With PBE+D3(BJ), we obtain for a sheet of 3R-niobium(IV) sulfide (R3m, no. 160) (2L) a work function of 6.10 eV. With PBEsol, we obtain for the (10$\bar{1}$0) surface of NbZr$_2$N$_3$ (P$\bar{3}$m1, no. 164) (8.3-Å-thick slab) a mean distance to the nearest neighbour of 2.115 Å, a distance between the film's outermost nuclei of 6.983 Å and a shortest distance between two atoms of 1.955 Å.